Computed values

TiN(100) (clean surface), Cl atom (in Cl2HSi; bonded to Si, and to Ti of the surface; one of 2 alike) of reacted SiHCl3 (split into Cl2HSi (on Ti) and Cl (on Ti)), coverage 0.86 × 10¹⁴ cm⁻² | r²SCAN+rVV10 (remark: other products may be lower) | Cl–Si bond length: 2.22 Å | Cl(adsorbate)-Ti(surface) bond distance: 2.68 Å | height z (z = 0 at the top heavy atom of the adsorbate-free surface): 2.6 Å
unpassivated silicon (100) in the p(2×2) tilted-dimer structure, Cl atom (bonded to Si of the surface) of reacted SiMeCl3 (split into CH3Cl2Si (on Si) and Cl (on Si)), coverage 0.85 × 10¹⁴ cm⁻² | r²SCAN+rVV10 (remark: other products may be lower) | Cl(adsorbate)-Si(surface) bond distance: 2.09 Å | height z (z = 0 at the top heavy atom of the adsorbate-free surface): 1.6 Å
GaN(10-10) (clean surface), Cl atom (in ClH2Si; bonded to Si, and to Ga of the surface) of reacted SiH2Cl2 (split into ClH2Si (on Ga and N) and Cl (on Ga)), coverage 1.01 × 10¹⁴ cm⁻² | r²SCAN+rVV10 (remark: other products may be lower) | Cl–Si bond length: 2.21 Å | Cl(adsorbate)-Ga(surface) bond distance: 2.39 Å | height z (z = 0 at the top heavy atom of the adsorbate-free surface): 2.1 Å
a-InGaZnO$_4$ functionalized with OH at 6.9 groups/nm², Cl atom (in Cl3Si; bonded to Si; one of 3 alike) of reacted SiCl4 (split into Cl3Si (on O) and Cl (on Ga)), coverage 0.86 × 10¹⁴ cm⁻² | r²SCAN+rVV10 (remark: one small patch, and a learned potential made the glass; the surface is metastable, as it has a lower form; other products may be lower) | Cl–Si bond length: 2.06 Å | height z (z = 0 at the top heavy atom of the adsorbate-free surface): 1.2 Å
bare (110)-oriented molybdenum surface, Cl atom (in Cl3Si; bonded to Si) of the adsorbed product of the step SiCl4 → SiCl3* + Cl*, coverage 0.89 × 10¹⁴ cm⁻² | r²SCAN+rVV10 (remark: the product may have lower forms) | Cl–Si bond length: 2.06 Å | height z (z = 0 at the top heavy atom of the adsorbate-free surface): 4.1 Å
bare CoSi$_2$(111) slab whose topmost trilayer is Si–Co–Si, Cl atom (bonded to Si and Co of the surface) of reacted TiCl4 (split into Cl3Ti (on Co and Si) and Cl (on Co and Si)), coverage 0.91 × 10¹⁴ cm⁻² | r²SCAN+rVV10 (remark: other products may be lower) | Cl(adsorbate)-Si(surface) bond distance: 2.13 Å | Cl(adsorbate)-Co(surface) bond distance: 2.40 Å | height z (z = 0 at the top heavy atom of the adsorbate-free surface): 1.7 Å
bare Rh(111), Cl atom (bonded to Si, and to Rh of the surface) of intact adsorbed SiMe3Cl, coverage 1.01 per nm² | r²SCAN+rVV10 (remark: at best metastable, as a reacted form is lower) | Cl–Si bond length: 2.14 Å | Cl(adsorbate)-Rh(surface) bond distance: 2.49 Å | height z (z = 0 at the top heavy atom of the adsorbate-free surface): 2.6 Å
(2×2) phase of fcc-site O on Ir(111) at 1/4 ML coverage, Cl atom (bonded to Si, and to Ir of the surface) of intact adsorbed SiMe3Cl, coverage 0.98 × 10¹⁴ cm⁻² | r²SCAN+rVV10 (remark: at best metastable, as a reacted form is lower) | Cl–Si bond length: 2.15 Å | Cl(adsorbate)-Ir(surface) bond distance: 2.53 Å | height z (z = 0 at the top heavy atom of the adsorbate-free surface): 1.3 Å
bare (111)-oriented copper surface, Cl atom (bonded to Si; one of 2 alike) of intact adsorbed SiH2Cl2, coverage 1.14 × 10¹⁴ cm⁻² | r²SCAN+rVV10 | Cl–Si bond length: 2.07 Å | height z (z = 0 at the top heavy atom of the adsorbate-free surface): 3.2 Å
bare (0001)-oriented ruthenium surface, Cl atom (in Cl3Si; bonded to Si) of reacted SiCl4 (split into Cl3Si (on Ru) and Cl (on Ru)), coverage 0.99 × 10¹⁴ cm⁻² | r²SCAN+rVV10 (remark: other products may be lower) | Cl–Si bond length: 2.06 Å | height z (z = 0 at the top heavy atom of the adsorbate-free surface): 3.9 Å
clean α-Al$_2$O$_3$(0001), Cl atom (bonded to Si; one of 4 alike) of intact adsorbed Si2Cl6, coverage 0.73 × 10¹⁴ cm⁻² | r²SCAN+rVV10 (remark: at best metastable, as a reacted form is lower) | Cl–Si bond length: 2.01 Å | height z (z = 0 at the top heavy atom of the adsorbate-free surface): 2.7 Å
(101) face of alpha-cristobalite (SiO$_2$) bearing 4.9 silicon-bonded CH$_3$ groups per square nanometer, Cl atom (bonded to Si of the surface) of reacted Cl2 (split into CH3Cl (with CH3 from the slab, with no bond to the surface) and Cl (on Si)), coverage 0.61 × 10¹⁴ cm⁻² | r²SCAN+rVV10 (remark: other products may be lower) | Cl(adsorbate)-Si(surface) bond distance: 2.05 Å | height z (z = 0 at the top heavy atom of the adsorbate-free surface): -0.3 Å
β-Si$_3$N$_4$(0001) termination carrying 6.0 NH$_2$ + 6.0 NH per nm², Cl atom (in ClH3NSi; bonded to Si) of the adsorbed product of the step N-SiHCl2* + NH3 → N-SiHCl(NH2)* + HCl (earlier: SiHCl3 binds at N-H and loses Cl as HCl), coverage 0.67 × 10¹⁴ cm⁻² | r²SCAN+rVV10 (remark: the product may have lower forms) | Cl–Si bond length: 2.09 Å | height z (z = 0 at the top heavy atom of the adsorbate-free surface): 2.6 Å
clean (010)-oriented NiSi surface (Pnma convention, b shorter than a and c), Cl atom (bonded to Si of the surface; one of 2 alike) of reacted WCl6 (split into Cl4W (on Ni and Si) and 2 × Cl (on Si)), coverage 0.89 × 10¹⁴ cm⁻² | r²SCAN+rVV10 (remark: the thin slab distorts; the surface is metastable, as it has a lower form; other products may be lower) | Cl(adsorbate)-Si(surface) bond distance: 2.08 Å | height z (z = 0 at the top heavy atom of the adsorbate-free surface): 2.0 Å
amorphous HfO2 with 6.7 OH per nm², Cl atom (bonded to Si; accepting an H bond from O; one of 3 alike) of intact adsorbed SiCl4, coverage 0.84 per nm² | r²SCAN+rVV10 (remark: one small patch, and a learned potential made the glass; at best metastable, as a reacted form is lower) | Cl–Si bond length: 2.22 Å | H···acceptor distance of the hydrogen bond accepted from O: 2.18 Å | height z (z = 0 at the top heavy atom of the adsorbate-free surface): 0.3 Å